DFT results

1. non-polar orthorhombic (Pbcn) Hf0.5Zr0.5O2 with Se on 6.25% of the anion sites, stress-free, one quasi-random Hf16Zr16O60Se4 cell: DFT-PBEsol (remark: not checked against measurements) shortest edge of the pseudocubic cell 5.048 Å, middle edge of the pseudocubic cell 5.266 Å, longest edge of the pseudocubic cell 5.718 Å
2. monoclinic (P21/c) ZrO2 with Y on 3.12% of the cation sites and H on 1.56% of the anion sites, stress-free, one quasi-random Zr31YO63H cell: DFT-PBEsol (remark: not checked against measurements) shortest edge of the pseudocubic cell 5.139 Å, middle edge of the pseudocubic cell 5.210 Å, longest edge of the pseudocubic cell 5.305 Å
3. antipolar orthorhombic HfO2 (Pbca) with 3.12% of the cations replaced by La and 1.56% of the anions by H, unstressed, disorder represented by a single Hf31LaO63H quasirandom cell: r2SCAN+rVV10 (remark: not checked against measurements) shortest edge of the pseudocubic cell 5.009 Å, middle edge of the pseudocubic cell 5.066 Å, longest edge of the pseudocubic cell 5.230 Å
4. Ba:Hf0.5Zr0.5O2 in the antipolar Pbca phase, 3.12 cation% Ba, with compensating V_O on 1.56% of O sites, epitaxially strained to the (001) plane of the polar phase at -2% biaxial strain, in its own lowest-energy orientation, single Zr16Hf15BaO63 SQS: DFT (r2SCAN) (remark: not checked against measurements) shortest edge of the pseudocubic cell 4.953 Å, middle edge of the pseudocubic cell 5.183 Å, longest edge of the pseudocubic cell 5.285 Å
5. Ho-doped monoclinic ZrO2 (P21/c) with Ho on 12.5% of cation sites and charge-compensating vacancies on 3.12% of O sites, unstressed, disorder represented by a single Zr28Ho4O62 quasirandom cell: DFT (r2SCAN) (remark: not checked against measurements) shortest edge of the pseudocubic cell 5.197 Å, middle edge of the pseudocubic cell 5.241 Å, longest edge of the pseudocubic cell 5.354 Å
6. monoclinic (P21/c) ZrO2 with Al on 6.25% of the cation sites and H on 3.12% of the anion sites, stress-free, one quasi-random Zr30Al2O62H2 cell: hybrid DFT (HSE06) (remark: not checked against measurements) shortest edge of the pseudocubic cell 5.150 Å, middle edge of the pseudocubic cell 5.158 Å, longest edge of the pseudocubic cell 5.305 Å
7. N-substituted t-phase HfO2 (space group P42/nmc), 3.12% of anion sites N, 1.56% of O sites vacant for charge compensation, pseudomorphic to the polar phase's (001) plane biaxially strained by 0%, adopting its own minimum-energy orientation, Hf32O61N2 cell: r2SCAN+rVV10 (remark: not checked against measurements; the tetragonal cell is distorted, and is tetragonal only on average) shortest edge of the pseudocubic cell 5.020 Å, middle edge of the pseudocubic cell 5.078 Å, longest edge of the pseudocubic cell 5.227 Å
8. Mg/W co-doped tetragonal ZrO2 (P42/nmc) with 6.25% Mg and 6.25% W on the cation sites, unstressed, disorder represented by a single Zr28Mg2W2O64 quasirandom cell: hybrid DFT (HSE06) (remark: not checked against measurements; the tetragonal cell is distorted, and is tetragonal only on average) shortest edge of the pseudocubic cell 5.071 Å, middle edge of the pseudocubic cell 5.073 Å, longest edge of the pseudocubic cell 5.276 Å
9. monoclinic (P21/c) ZrO2 with Mg on 3.12% of the cation sites, compensating vacancies on 1.56% of the O sites and uncompensated vacancies on 1.56% of the O sites, stress-free, one quasi-random Zr31MgO62 cell: r2SCAN+rVV10 (remark: not checked against measurements) shortest edge of the pseudocubic cell 5.135 Å, middle edge of the pseudocubic cell 5.215 Å, longest edge of the pseudocubic cell 5.292 Å
10. tetragonal (P42/nmc) HfO2 with Lu on 6.25% of the cation sites and compensating vacancies on 1.56% of the O sites, clamped to the polar phase's (001) plane at +2% biaxial strain, in its own lowest orientation, one quasi-random Hf30Lu2O63 cell: DFT (r2SCAN) (remark: not checked against measurements; the tetragonal cell is distorted, and is tetragonal only on average) shortest edge of the pseudocubic cell 5.088 Å, middle edge of the pseudocubic cell 5.141 Å, longest edge of the pseudocubic cell 5.360 Å
11. P21/c ZrO2 with 3.12% of the cations replaced by Ca and 3.12% by W, unstressed, disorder represented by a single Zr30CaWO64 quasirandom cell: hybrid DFT (HSE06) (remark: not checked against measurements) shortest edge of the pseudocubic cell 5.155 Å, middle edge of the pseudocubic cell 5.197 Å, longest edge of the pseudocubic cell 5.328 Å
12. Pca2₁ Hf0.5Zr0.5O2 with 12.5% Ti on the cation sites, epitaxially strained to the (111) plane of the polar phase at -2% biaxial strain, in its own lowest-energy orientation, single Hf14Zr14Ti4O64 SQS: r2SCAN+rVV10 (remark: not checked against measurements) shortest edge of the pseudocubic cell 4.972 Å, middle edge of the pseudocubic cell 4.992 Å, longest edge of the pseudocubic cell 5.183 Å
13. polar o-HfO2 with 6.25% of the cations replaced by Mg and 3.12% of the O sites left vacant as compensation, epitaxially strained to the (111) plane of the polar phase at 0% biaxial strain, in its own lowest-energy orientation, single Hf30Mg2O62 SQS: DFT (LDA) (remark: not checked against measurements) shortest edge of the pseudocubic cell 4.986 Å, middle edge of the pseudocubic cell 5.001 Å, longest edge of the pseudocubic cell 5.166 Å
14. Sc:ZrO2 in the antipolar Pbca phase, 12.5 cation% Sc, with compensating V_O on 3.12% of O sites, epitaxially strained to the (111) plane of the polar phase at -2% biaxial strain, in its own lowest-energy orientation, single Zr28Sc4O62 SQS: DFT (r2SCAN) (remark: not checked against measurements) shortest edge of the pseudocubic cell 5.012 Å, middle edge of the pseudocubic cell 5.086 Å, longest edge of the pseudocubic cell 5.207 Å
15. Sr:Hf0.5Zr0.5O2 in the antipolar Pbca phase, 3.12 cation% Sr, with compensating V_O on 1.56% of O sites, epitaxially strained to the (111) plane of the polar phase at -1% biaxial strain, in its own lowest-energy orientation, single Zr16Hf15SrO63 SQS: DFT (LDA) (remark: not checked against measurements) shortest edge of the pseudocubic cell 4.967 Å, middle edge of the pseudocubic cell 5.028 Å, longest edge of the pseudocubic cell 5.187 Å
16. Pbcn-phase Hf0.75Zr0.25O2 with Ti substituting 3.12% of the cations, unstressed, disorder represented by a single Hf23Zr8TiO64 quasirandom cell: DFT (LDA) (remark: not checked against measurements) shortest edge of the pseudocubic cell 4.899 Å, middle edge of the pseudocubic cell 5.133 Å, longest edge of the pseudocubic cell 5.616 Å
17. Sc:HfO2 in the antipolar Pbca phase, 12.5 cation% Sc, with compensating V_O on 3.12% of O sites, epitaxially strained to the (001) plane of the polar phase at 0% biaxial strain, in its own lowest-energy orientation, single Hf28Sc4O62 SQS: DFT (r2SCAN) (remark: not checked against measurements) shortest edge of the pseudocubic cell 5.041 Å, middle edge of the pseudocubic cell 5.070 Å, longest edge of the pseudocubic cell 5.220 Å
18. non-polar orthorhombic (Pbcn) HfO2 with Ti on 6.25% of the cation sites, clamped to the polar phase's (001) plane at +1% biaxial strain, in its own lowest orientation, one quasi-random Hf30Ti2O64 cell: DFT (r2SCAN) (remark: not checked against measurements) shortest edge of the pseudocubic cell 5.061 Å, middle edge of the pseudocubic cell 5.295 Å, longest edge of the pseudocubic cell 5.568 Å
19. orthorhombic antipolar ZrO2 (space group No. 61, Pbca) containing scandium on 9.38% and vanadium on 9.38% of its cation sites, unstressed, disorder represented by a single Zr26Sc3V3O64 quasirandom cell: DFT (r2SCAN) (remark: not checked against measurements) shortest edge of the pseudocubic cell 5.002 Å, middle edge of the pseudocubic cell 5.070 Å, longest edge of the pseudocubic cell 5.233 Å
20. antipolar orthorhombic (Pbca) HfO2 with La on 12.5% of the cation sites and compensating vacancies on 3.12% of the O sites, with the dopants clustered on neighbouring sites, stress-free, Hf28La4O62 cell: DFT-PBEsol (remark: not checked against measurements) shortest edge of the pseudocubic cell 5.063 Å, middle edge of the pseudocubic cell 5.149 Å, longest edge of the pseudocubic cell 5.260 Å
21. Eu:Hf0.5Zr0.5O2 in the antipolar Pbca phase, 12.5 cation% Eu, with compensating V_O on 3.12% of O sites, unstressed, disorder represented by a single Hf14Zr14Eu4O62 quasirandom cell: DFT (LDA) (remark: not checked against measurements) shortest edge of the pseudocubic cell 5.045 Å, middle edge of the pseudocubic cell 5.091 Å, longest edge of the pseudocubic cell 5.188 Å
22. non-polar orthorhombic HfO2 (space group Pbcn) co-doped with 3.12 cat.% Sr and 3.12 cat.% W, unstressed, disorder represented by a single Hf30SrWO64 quasirandom cell: r2SCAN+rVV10 (remark: not checked against measurements) shortest edge of the pseudocubic cell 4.927 Å, middle edge of the pseudocubic cell 5.200 Å, longest edge of the pseudocubic cell 5.688 Å
23. P42/nmc-phase HfO2 whose cation sites are 6.25% Al and whose anion sites are 3.12% H, unstressed, disorder represented by a single Hf30Al2O62H2 quasirandom cell: hybrid DFT (HSE06) (remark: not checked against measurements; the tetragonal cell is distorted, and is tetragonal only on average) shortest edge of the pseudocubic cell 5.041 Å, middle edge of the pseudocubic cell 5.057 Å, longest edge of the pseudocubic cell 5.210 Å
24. monoclinic (P21/c) HfO2 with Se on 3.12% of the anion sites, stress-free, Hf32O62Se2 cell: DFT-PBEsol (remark: not checked against measurements) shortest edge of the pseudocubic cell 5.125 Å, middle edge of the pseudocubic cell 5.234 Å, longest edge of the pseudocubic cell 5.247 Å
25. Ga:Hf0.5Zr0.5O2 in the antipolar Pbca phase, 12.5 cation% Ga, with compensating V_O on 3.12% of O sites, epitaxially strained to the (001) plane of the polar phase at 0% biaxial strain, in its own lowest-energy orientation, single Hf14Zr14Ga4O62 SQS: DFT (r2SCAN) (remark: not checked against measurements) shortest edge of the pseudocubic cell 5.027 Å, middle edge of the pseudocubic cell 5.037 Å, longest edge of the pseudocubic cell 5.272 Å
26. neodymium-doped tetragonal HfO2 (space group P42/nmc) with Nd on 6.25% of its cation sites and compensating vacancies on 1.56% of its O sites, epitaxially strained to the (111) plane of the polar phase at -2% biaxial strain, in its own lowest-energy orientation, single Hf30Nd2O63 SQS: DFT (r2SCAN) (remark: not checked against measurements; the tetragonal cell is distorted, and is tetragonal only on average) shortest edge of the pseudocubic cell 5.086 Å, middle edge of the pseudocubic cell 5.106 Å, longest edge of the pseudocubic cell 5.161 Å
27. In:HfO2 in the antipolar Pbca phase, 6.25 cation% In, with compensating V_O on 1.56% of O sites, epitaxially strained to the (111) plane of the polar phase at -2% biaxial strain, in its own lowest-energy orientation, single Hf30In2O63 SQS: DFT (r2SCAN) (remark: not checked against measurements) shortest edge of the pseudocubic cell 4.984 Å, middle edge of the pseudocubic cell 5.027 Å, longest edge of the pseudocubic cell 5.201 Å
28. polar orthorhombic (Pca21) HfO2 with Gd on 6.25% of the cation sites and compensating vacancies on 1.56% of the O sites, clamped to the polar phase's (111) plane at -3% biaxial strain, in its own lowest orientation, one quasi-random Hf30Gd2O63 cell: DFT (r2SCAN) (remark: not checked against measurements) shortest edge of the pseudocubic cell 5.024 Å, middle edge of the pseudocubic cell 5.063 Å, longest edge of the pseudocubic cell 5.199 Å
29. Ge-doped monoclinic Hf0.75Zr0.25O2 (P21/c) with 6.25% of cation sites substituted, unstressed, disorder represented by a single Hf23Zr7Ge2O64 quasirandom cell: DFT (r2SCAN) (remark: not checked against measurements) shortest edge of the pseudocubic cell 5.109 Å, middle edge of the pseudocubic cell 5.134 Å, longest edge of the pseudocubic cell 5.336 Å
30. tetragonal (P42/nmc) Hf0.5Zr0.5O2 with Sr on 6.25% of the cation sites and W on 6.25% of the cation sites, stress-free, one quasi-random Hf14Zr14Sr2W2O64 cell: DFT (r2SCAN) (remark: not checked against measurements; the tetragonal cell is distorted, and is tetragonal only on average) shortest edge of the pseudocubic cell 5.104 Å, middle edge of the pseudocubic cell 5.116 Å, longest edge of the pseudocubic cell 5.310 Å
31. Al:ZrO2 in the antipolar Pbca phase, 12.5 cation% Al, with compensating V_O on 3.12% of O sites, epitaxially strained to the (001) plane of the polar phase at +2% biaxial strain, in its own lowest-energy orientation, single Zr28Al4O62 SQS: DFT-PBEsol (remark: not checked against measurements) shortest edge of the pseudocubic cell 4.922 Å, middle edge of the pseudocubic cell 5.120 Å, longest edge of the pseudocubic cell 5.329 Å
32. orthorhombic ZrO2 (space group Pbca, antipolar), epitaxial constraint: polar phase (101), biaxial strain -2%, orientation chosen by lowest energy for this phase: DFT (r2SCAN) (remark: not checked against measurements) shortest edge of the pseudocubic cell 4.970 Å, middle edge of the pseudocubic cell 5.086 Å, longest edge of the pseudocubic cell 5.265 Å